Calculated properties

Formula  Symmetry  System  Theory  Remark  Result
KAlHfTiO₆  F-43m  -  TASK  -  density of states N(E) averaged over approximately E_F ± 0.2 eV 0.259 states/eV per atom
Hf3PdCoPtAl3  P-6  -  DFT-r2SCAN  -  density of states N(E) averaged over approximately E_F ± 0.2 eV 0.412 states/eV per atom
WSn2S6  C2/m  +1% uniaxial strain along [010]  DFT (LDA)  -  density of states N(E) averaged over approximately E_F ± 0.2 eV 0.502 states/eV per atom
BaAgCuSb₂  P4/nmm  -  DFT-PBEsol  -  density of states N(E) averaged over approximately E_F ± 0.2 eV 0.365 states/eV per atom; Voigt–Reuss–Hill shear modulus 28.75 GPa; E_Hill 75.28 GPa; c11 95.46 GPa; c12 49.05 GPa; c13 51.60 GPa
Ba₂LuWO₆  Fm-3m  -  OFR2  -  density of states N(E) averaged over approximately E_F ± 0.2 eV 0.290 states/eV per atom
Pb₂MoO₄  I4/mmm  -  rev-vdW-DF2  -  density of states N(E) averaged over approximately E_F ± 0.2 eV 0.393 states/eV per atom
Sn₃Te₄  R-3m  under biaxial strain of +0.75% in the (0001) plane  DFT (LDA)  -  density of states N(E) averaged over approximately E_F ± 0.2 eV 0.306 states/eV per atom; total energy per atom referenced to zero strain 0.853 meV per atom; mean in-plane normal stress in the tension-positive convention 0.540 GPa
VTiTaGe3  Imm2  at 15 GPa  DFT-PBEsol  -  density of states N(E) averaged over approximately E_F ± 0.2 eV 0.716 states/eV per atom
Ag₂GeSiTe₄  Fmm2  uniaxial strain ε = +2% along [001]  PBEsol+D3(BJ)  -  density of states N(E) averaged over approximately E_F ± 0.2 eV 0.053 states/eV per atom
In₂AlP₃  I4/mmm  using the In₂AlAs₃ cell parameters  DFT (LDA)  -  density of states N(E) averaged over approximately E_F ± 0.2 eV 0.523 states/eV per atom
Cu₂NiMoO₆  R3  using the Mn₂NiMoO₆ cell parameters  optB88-vdW  -  density of states N(E) averaged over approximately E_F ± 0.2 eV 0.839 states/eV per atom; spin polarisation of the electronic states near the Fermi level 13.19 %; max. atomic spin moment m_s 1.224 Bohr magnetons
SnSi₈C  R3m  -  DFT-PBEsol  -  density of states N(E) averaged over approximately E_F ± 0.2 eV 0.108 states/eV per atom; Voigt–Reuss–Hill shear modulus 43.44 GPa; E_Hill 112.0 GPa; c11 132.9 GPa; c12 60.94 GPa; c13 53.27 GPa
GaAl₃N₃Sb  P3m1  -  DFT-HSE06  -  density of states N(E) averaged over approximately E_F ± 0.2 eV 0.121 states/eV per atom
Cu5AgP  P4/mmm  -  DFT-r2SCAN  -  density of states N(E) averaged over approximately E_F ± 0.2 eV 0.315 states/eV per atom
Ti3Al  Pm-3n  on the lattice of V3Al  DFT (LDA)  -  density of states N(E) averaged over approximately E_F ± 0.2 eV 1.159 states/eV per atom
In₂Bi  Fm-3m  -  vdW-DF-cx  -  density of states N(E) averaged over approximately E_F ± 0.2 eV 0.736 states/eV per atom
Pb₂MnWO₆  Fm-3m  -  BLYP  -  density of states N(E) averaged over approximately E_F ± 0.2 eV 0.185 states/eV per atom; spin polarisation of the electronic states near the Fermi level 40.00 %; max. atomic spin moment m_s 4.302 Bohr magnetons
RhPt₆Ag₃  P3m1  -  TM  -  density of states N(E) averaged over approximately E_F ± 0.2 eV 1.073 states/eV per atom; spin polarisation of the electronic states near the Fermi level 1.17 %; max. atomic spin moment m_s 0.411 Bohr magnetons
Co₄ZnGaN₂  P-6m2  -  DFT-PBEsol  -  density of states N(E) averaged over approximately E_F ± 0.2 eV 0.500 states/eV per atom; Voigt–Reuss–Hill shear modulus 75.47 GPa; E_Hill 201.5 GPa; c11 283.4 GPa; c12 163.7 GPa; c13 142.3 GPa
Ni₅Ag₄  I4/mmm  using the Pd₅Ag₄ cell parameters  DFT (LDA)  -  density of states N(E) averaged over approximately E_F ± 0.2 eV 1.457 states/eV per atom; spin polarisation of the electronic states near the Fermi level -72.41 %; max. atomic spin moment m_s 0.572 Bohr magnetons
CrMoAs2  Pmc21  -  r²SCAN-L  -  density of states N(E) averaged over approximately E_F ± 0.2 eV 0.811 states/eV per atom
Sc₅Fe₄Cu  P4/mmm  -  DFT-r2SCAN  -  density of states N(E) averaged over approximately E_F ± 0.2 eV 0.830 states/eV per atom; spin polarisation of the electronic states near the Fermi level -46.73 %; max. atomic spin moment m_s 2.208 Bohr magnetons
LaAg₂GeSb  P4/nmm  -  DFT-r2SCAN  doubtful  density of states N(E) averaged over approximately E_F ± 0.2 eV 0.120 states/eV per atom
TiMoMgC  P63mc  on the lattice of TiMoInC  DFT (LDA)  -  density of states N(E) averaged over approximately E_F ± 0.2 eV 0.757 states/eV per atom